{"formula": "Ti3WCo2", "sg": "P4/mmm, #123", "xc": "r2SCAN", "site moments (Co) [μB]": 1.34}
{"formula": "FrAcF4", "sg": "P4/mmm", "xc": "r2SCAN", "bulk modulus [GPa]": 50}
{"formula": "PdPBr3", "sg": "C2/m, #12", "xc": "r2SCAN+rVV10", "nearest neighbours (P–Br) [Å]": 2.20, "nearest neighbours (Pd–P) [Å]": 2.23, "nearest neighbours (Pd–Br) [Å]": 2.55}
{"formula": "GeTaTe6", "sg": "C2/m, #12", "xc": "r2SCAN+rVV10", "states at Fermi level with spin-orbit coupling [per eV per atom]": 0.40}
{"formula": "Ag2AuGaF6", "sg": "C2/m, #12", "xc": "HSE06", "theoretical band gap [eV]": 2.84}
{"formula": "Pd2Se3", "sg": "Cmcm, #63", "xc": "r2SCAN+rVV10 shifted to the HSE06 gap", "refractive index at long wavelengths": 3.50, "electronic permittivity": 12.3, "refractive index at 589 nm": 4.19, "birefringence at long wavelengths": 0.317, "birefringence at 589 nm": 1.823, "onset of direct absorption at 1 per μm [eV]": 1.42}
{"formula": "Cr2S2ICl", "sg": "Pmm2", "xc": "r2SCAN+rVV10", "volume [Å³ per atom]": 22.8}
{"formula": "Li6CoOF6", "sg": "C2/m, #12", "xc": "r2SCAN+U shifted to the HSE06 gap", "onset of direct absorption at 1 per μm [eV]": 4.15, "theoretical onset above band gap [eV]": 0.23, "onset of direct absorption at 10 per μm [eV]": 5.56, "direct absorption at 589 nm [per μm]": 0.00, "efficiency of an ideal solar cell 0.5 μm thick by direct absorption [%]": 0.0}
{"formula": "CuC8H16S4I", "sg": "I4, #79", "xc": "r2SCAN+rVV10", "energy above hull [meV/atom]": 68, "cohesive energy [eV/atom]": 4.02, "density [g/cm³]": 2.24, "formation energy with spin-orbit coupling [eV/atom]": -0.124}
{"formula": "RuSbAs", "sg": "Pmn2_1, #31", "xc": "r2SCAN", "bulk over shear modulus": 1.42, "longitudinal sound speed [km/s]": 5.65, "transverse sound speed [km/s]": 3.41, "mean sound speed [km/s]": 3.77, "Debye temperature [K]": 419, "minimum lattice thermal conductivity [W/(m K)]": 0.97}
{"formula": "C26H28CoF2N4O10", "sg": "P-1, #2", "xc": "r2SCAN+rVV10", "site moments (Co) [μB]": 2.59}
{"formula": "Bi2MnCl8", "sg": "C2/m, #12", "xc": "r2SCAN+U+rVV10", "electron mass within layers [m_e]": 0.63, "electron density of states mass [m_e]": 1.5, "effective density of conduction states at 300 K [per cm³]": 4.4e+19, "distance to the next conduction band of its spin [eV]": 0.47, "distance to the conduction bottom of the other spin [eV]": 0.03, "hole mass [m_e]": 8.9}
{"formula": "Sc5MoN6", "sg": "C2/m, #12", "xc": "HSE06", "electron mass in the lightest direction [m_e]": 0.20, "electron mass in the heaviest direction [m_e]": 0.54, "electron density of states mass [m_e]": 0.45, "effective density of conduction states at 300 K [per cm³]": 7.5e+18, "hole mass [m_e]": 1.5, "hole mass in the lightest direction [m_e]": 1.1}
{"formula": "MnFeRh6", "sg": "P4/mmm", "xc": "r2SCAN", "mean Bader basin volume (Mn) [Å³]": 9.8, "mean Bader basin volume (Fe) [Å³]": 9.8, "mean Bader basin volume (Rh) [Å³]": 14.8}
{"formula": "K3LiPb3O8", "sg": "R-3m, #166", "xc": "r2SCAN + SOC", "valence spin splitting [meV]": 0.00, "valence spin splitting coefficient α [eV Å]": 0.00, "conduction spin splitting [meV]": 0.00, "conduction spin splitting coefficient α [eV Å]": 0.00}
{"formula": "K2MgCr2O8·2H2O", "sg": "P-1, #2", "xc": "r2SCAN", "theoretical band gap [eV]": 3.15}